First-principles data

We ran rev-vdW-DF2 on an ordered monolayer of the carboxylic acid C12H25NO2 (R-COOH → RCOO* + ½ H2, R = 11-aminoundecyl) on bare Cu(111) (3.64 molecules per nm², 1 per cell) (remark: not checked against measurements) and found that its SAM formation energy per molecule vs the unfunctionalized surface and gas-phase precursor (negative if exothermic) is -1.54 eV, its ΔE_rxn per unit area (vs uncoated surface + gas, negative if exothermic) is -5.6 eV/nm² and its surface work function prior to functionalisation is 5.07 eV.
When an ordered monolayer of the thiol C11H22S (R-SH → RS* + H*, R = undec-10-enyl, H* on a surface anion) on clean monoclinic WO₃(001) (areal density 1.84 nm⁻², 1-molecule supercell) is calculated with optB88-vdW on rev-vdW-DF2 geometries (remark: not checked against measurements; protons moved, so the layer isn't quite the equation's product), the SAM formation energy per molecule vs the unfunctionalized surface and gas-phase precursor (negative if exothermic) is -2.09 eV.
When an ordered monolayer of the phosphonic acid C2H7O3P (R-PO(OH)2 → RPO3H* + ½ H2, R = ethyl) on unmodified tungsten (110) (areal density 4.04 nm⁻², 2-molecule supercell) is calculated with rev-vdW-DF2 (remark: not checked against measurements), the SAM formation energy per molecule vs the unfunctionalized surface and gas-phase precursor (negative if exothermic) is -2.83 eV, the ΔE_rxn per unit area (vs uncoated surface + gas, negative if exothermic) is -11.4 eV/nm² and the surface work function prior to functionalisation is 5.08 eV.
We ran rev-vdW-DF2 on an ordered monolayer of the alkyne C10H18 (Si-H* + R-C≡CH → Si-CH=CHR*, R = octyl) on (111) face of Si with one Si–H bond per top-layer atom (areal density 5.21 nm⁻², 2-molecule supercell) (remark: not checked against measurements) and found that its SAM formation energy per molecule vs the unfunctionalized surface and gas-phase precursor (negative if exothermic) is -2.25 eV and its ΔE_rxn per unit area (vs uncoated surface + gas, negative if exothermic) is -11.7 eV/nm².
We ran optB88-vdW on rev-vdW-DF2 geometries on an ordered monolayer of the phosphonic acid C12H27O3P (R-PO(OH)2 → RPO3H* + H*, R = dodecyl, H* on a surface anion) on pristine (101) face of TiO₂ in the anatase structure (areal density 2.58 nm⁻², 1-molecule supercell) (remark: not checked against measurements) and found that its SAM formation energy per molecule vs the unfunctionalized surface and gas-phase precursor (negative if exothermic) is -3.69 eV.
We ran BEEF-vdW on rev-vdW-DF2 geometries on an ordered monolayer of the phosphonic acid C12H27O3P (R-PO(OH)2 → RPO3* + H2, R = dodecyl) on bare Au(111) (4.58 molecules per nm², 1 per cell) (remark: not checked against measurements; without the herringbone reconstruction) and found that its SAM formation energy per molecule vs the unfunctionalized surface and gas-phase precursor (negative if exothermic) is 1.07 eV and its surface work function prior to functionalisation is 5.34 eV.
We ran rev-vdW-DF2 on an ordered monolayer of the thiol C2H6S (R-SH → RS* + ½ H2, R = ethyl) on unmodified cobalt (0001) (areal density 4.76 nm⁻², 1-molecule supercell) (remark: not checked against measurements) and found that its SAM formation energy per molecule vs the unfunctionalized surface and gas-phase precursor (negative if exothermic) is -1.81 eV, its ΔE_rxn per unit area (vs uncoated surface + gas, negative if exothermic) is -8.6 eV/nm² and its surface work function prior to functionalisation is 5.23 eV.
When an ordered monolayer of the sulfonic acid C12H26O3S (R-SO3H → RSO3* + H*, R = dodecyl, H* on a surface anion) on clean monoclinic ZrO₂(1̄11) (areal density 2.25 nm⁻², 1-molecule supercell) is calculated with rev-vdW-DF2 (remark: not checked against measurements), the SAM formation energy per molecule vs the unfunctionalized surface and gas-phase precursor (negative if exothermic) is -3.86 eV and the ΔE_rxn per unit area (vs uncoated surface + gas, negative if exothermic) is -8.7 eV/nm².
When an ordered monolayer of the alkyne C14H26 (R-C≡CH → RCC* + ½ H2, R = dodecyl) on unmodified ruthenium (0001) (areal density 3.97 nm⁻², 1-molecule supercell) is calculated with BEEF-vdW on rev-vdW-DF2 geometries (remark: not checked against measurements), the SAM formation energy per molecule vs the unfunctionalized surface and gas-phase precursor (negative if exothermic) is -2.76 eV and the surface work function prior to functionalisation is 5.23 eV.
When an ordered monolayer of the carboxylic acid C5H10O2 (R-COOH → RCOO* + ½ H2, R = butyl) on bare Mo(110) (4.09 molecules per nm², 2 per cell) is calculated with BEEF-vdW on rev-vdW-DF2 geometries (remark: not checked against measurements; a carboxylate has bent over, and binds through its carbon too), the SAM formation energy per molecule vs the unfunctionalized surface and gas-phase precursor (negative if exothermic) is -1.93 eV.
We ran optB88-vdW on rev-vdW-DF2 geometries on an ordered monolayer of the amine C6H7N (R-NH2 → RNH2*, R = phenyl) on bare (100)-oriented TiN surface (areal density 4.48 nm⁻², 2-molecule supercell) (remark: not checked against measurements) and found that its SAM formation energy per molecule vs the unfunctionalized surface and gas-phase precursor (negative if exothermic) is -1.21 eV.
We ran rev-vdW-DF2 on an ordered monolayer of the aminosilane C6H17NSi (O-H* + R-SiMe2(NMe2) → O-SiMe2R* + HNMe2, R = ethyl) on α-quartz SiO₂(0001) with a surface concentration of geminal silanols of 9.7 × 10¹⁴ cm⁻² (areal density 1.95 nm⁻², 2-molecule supercell) (remark: not checked against measurements) and found that its SAM formation energy per molecule vs the unfunctionalized surface and gas-phase precursor (negative if exothermic) is -0.75 eV and its ΔE_rxn per unit area (vs uncoated surface + gas, negative if exothermic) is -1.5 eV/nm².
When an ordered monolayer of the thiol C18H38S (R-SH → RS* + H*, R = octadecyl, H* on a surface anion) on clean monoclinic HfO₂(1̄11) (areal density 2.29 nm⁻², 1-molecule supercell) is calculated with rev-vdW-DF2 (remark: not checked against measurements), the SAM formation energy per molecule vs the unfunctionalized surface and gas-phase precursor (negative if exothermic) is -3.00 eV and the ΔE_rxn per unit area (vs uncoated surface + gas, negative if exothermic) is -6.9 eV/nm².
We ran BEEF-vdW on rev-vdW-DF2 geometries on an ordered monolayer of the amine C6H7N (R-NH2 → RNH2*, R = phenyl) on pristine (0001) face of the α polymorph of Al₂O₃ (areal density 2.56 nm⁻², 1-molecule supercell) (remark: not checked against measurements) and found that its SAM formation energy per molecule vs the unfunctionalized surface and gas-phase precursor (negative if exothermic) is -1.53 eV.
When an ordered monolayer of the alcohol C18H38O (R-OH → RO* + H*, R = octadecyl, H* on a surface anion) on bare (111)-oriented Cu₂O surface (areal density 3.23 nm⁻², 1-molecule supercell) is calculated with rev-vdW-DF2 (remark: not checked against measurements; a non-stoichiometric surface may be more stable; protons moved, so the layer isn't quite the equation's product; includes a rearrangement of the surface), the SAM formation energy per molecule vs the unfunctionalized surface and gas-phase precursor (negative if exothermic) is -2.55 eV and the ΔE_rxn per unit area (vs uncoated surface + gas, negative if exothermic) is -8.2 eV/nm².